Calculated properties

freestanding (111)-oriented ZrO2 thin film 6 cation layers thick, cut from the ferroelectric orthorhombic Pca2_1 phase, polar axis c, with 1 × (OH⁻ added on the positive face and H⁺ added on the negative face), doped with 2 Y for Zr and 1 O vacancy per 46 Å² cell, dopants in the outermost cation layer at the polarization's positive face / LDA on r2SCAN+rVV10 geometries (remark: not checked against measurements; includes a lasting rearrangement of the host) / E_sol (from bixbyite Y2O3, releasing m-ZrO2): -0.823 eV per Y